We ran r²SCAN on SrLa3Pt (P21/m, No. 11) and found that its nearest neighbours (La–Pt) is 2.90 Å and its nearest neighbours (Sr–Pt) is 3.23 Å.
When Li2CaPuCl8 (P-1) is calculated with r2SCAN+rVV10, the nearest neighbours (Li–Cl) is 2.32 Å, the nearest neighbours (Pu–Cl) is 2.56 Å and the nearest neighbours (Ca–Cl) is 2.67 Å.
We ran r²SCAN on TlV2S4 (Imm2, No. 44) and found that its nearest neighbours (V–S) is 2.36 Å and its nearest neighbours (Tl–S) is 3.14 Å.
When SnSb (Cmcm, No. 63) is calculated with r2SCAN+rVV10, the nearest neighbours (Sn–Sb) is 2.88 Å.
When C28H28N2NiO2S4 (P-1, No. 2) is calculated with r2SCAN+rVV10, the nearest neighbours (H–C) is 1.08 Å, the nearest neighbours (C–O) is 1.33 Å, the nearest neighbours (N–C) is 1.34 Å, the nearest neighbours (C–C) is 1.39 Å, the nearest neighbours (C–S) is 1.69 Å and the nearest neighbours (N–Ni) is 2.06 Å.
We ran r2SCAN+rVV10 on CsAu2AsS4 (I222, No. 23) and found that its nearest neighbours (As–S) is 2.21 Å, its nearest neighbours (Au–S) is 2.31 Å and its nearest neighbours (Cs–S) is 3.59 Å.
We ran r2SCAN+rVV10 on Cs2Th2SnTe6 (C2/m, No. 12) and found that its nearest neighbours (Th–Te) is 3.13 Å, its nearest neighbours (Sn–Te) is 3.20 Å and its nearest neighbours (Cs–Te) is 3.81 Å.
When Cs3Ce2NpTe6 (C2/m, No. 12) is calculated with r2SCAN+rVV10, the nearest neighbours (Np–Te) is 3.19 Å, the nearest neighbours (Ce–Te) is 3.21 Å and the nearest neighbours (Cs–Te) is 3.80 Å.
We ran r2SCAN+rVV10 on Ce(NH3)6(BH4)3 (P21212, No. 18) and found that its nearest neighbours (N–H) is 1.02 Å, its nearest neighbours (H–B) is 1.21 Å and its nearest neighbours (H–Ce) is 2.56 Å.
When Hf2CuAl3 (P63/mmc, No. 194) is calculated with r²SCAN, the nearest neighbours (Cu–Al) is 2.56 Å and the nearest neighbours (Hf–Hf) is 3.00 Å.
We ran r²SCAN on La21Co8Sn7C12 (Fm-3m, No. 225) and found that its nearest neighbours (Co–C) is 1.86 Å, its nearest neighbours (La–C) is 2.65 Å and its nearest neighbours (La–Sn) is 3.37 Å.
We ran r²SCAN on CaY2Ag2Al7 (R-3m, No. 166) and found that its nearest neighbours (Ag–Al) is 2.70 Å, its nearest neighbours (Al–Al) is 2.72 Å, its nearest neighbours (Y–Al) is 3.19 Å and its nearest neighbours (Ca–Ag) is 3.21 Å.